Simulation summary

r2SCAN+rVV10 predicts that an AuSn(0001) (P6₃/mmc)/DyH₂(111) (Fm3̄m) stack (remark: the work of separation and contact potential missed their lab checks) has a work of separation of 1.86 J/m².

r2SCAN+rVV10 predicts that a Ca₃AsN(100) (Pnma)/CuRhO₂(101̄4) (R3̄m) stack has a work of separation of 1.76 J/m².

r2SCAN+rVV10 gives Fd-3m La2Zr2O7(110) on Pm-3m PbTiO3(110) a work of separation of 1.02 J/m².

r2SCAN+rVV10 gives a MoSe₂(0001) (P6₃/mmc)/InPO₄(001) (Cmcm) stack a work of separation of 0.36 J/m² and an interface dipole of -1.20 eV.